Formula, Space group, Theory, Result
C10H10Br6N2O2U, P-1, r2SCAN+rVV10, mean atoms-in-molecules (AIM) basin volume for N 12.5 Å³; mean atoms-in-molecules (AIM) basin volume for H 5.3 Å³; mean atoms-in-molecules (AIM) basin volume for U 16.9 Å³; mean atoms-in-molecules (AIM) basin volume for C 10.5 Å³; mean atoms-in-molecules (AIM) basin volume for O 17.7 Å³; mean atoms-in-molecules (AIM) basin volume for Br 37.8 Å³
cesium protactinium uranium oxide (CsPaUO₆), "Imma, #74", DFT (r2SCAN), mean atoms-in-molecules (AIM) basin volume for Cs 42.3 Å³; mean atoms-in-molecules (AIM) basin volume for Pa 15.9 Å³; mean atoms-in-molecules (AIM) basin volume for U 14.3 Å³; mean atoms-in-molecules (AIM) basin volume for O 17.5 Å³
Sc₂Cu₂Ag intermetallic, "P4/mbm, #127", DFT (r2SCAN), mean atoms-in-molecules (AIM) basin volume for Sc 11.4 Å³; mean atoms-in-molecules (AIM) basin volume for Cu 19.5 Å³; mean atoms-in-molecules (AIM) basin volume for Ag 24.1 Å³
ruthenium aluminum antimonide (Ru₂AlSb), "Fm3̄m, #225", DFT (r2SCAN), mean atoms-in-molecules (AIM) basin volume for Ru 18.9 Å³; mean atoms-in-molecules (AIM) basin volume for Al 5.9 Å³; mean atoms-in-molecules (AIM) basin volume for Sb 15.9 Å³
rubidium iron sulfide (Rb₄Fe₂S₅), "P1̄, #2", r2SCAN+rVV10, mean atoms-in-molecules (AIM) basin volume for Rb 28.3 Å³; mean atoms-in-molecules (AIM) basin volume for Fe 11.9 Å³; mean atoms-in-molecules (AIM) basin volume for S 34.7 Å³
La₃SbI₃, "I4₁32, #214", r2SCAN+rVV10, mean atoms-in-molecules (AIM) basin volume for La 25.8 Å³; mean atoms-in-molecules (AIM) basin volume for Sb 43.1 Å³; mean atoms-in-molecules (AIM) basin volume for I 47.7 Å³
indium chromium zirconium sulfide (In₂CrZr₂S₆), "C2/m, #12", DFT (r2SCAN), mean atoms-in-molecules (AIM) basin volume for In 27.6 Å³; mean atoms-in-molecules (AIM) basin volume for Cr 11.2 Å³; mean atoms-in-molecules (AIM) basin volume for Zr 12.5 Å³; mean atoms-in-molecules (AIM) basin volume for S 27.5 Å³
ScHfAu intermetallic, "C2/m, #12", DFT (r2SCAN), mean atoms-in-molecules (AIM) basin volume for Sc 11.9 Å³; mean atoms-in-molecules (AIM) basin volume for Hf 21.5 Å³; mean atoms-in-molecules (AIM) basin volume for Au 28.5 Å³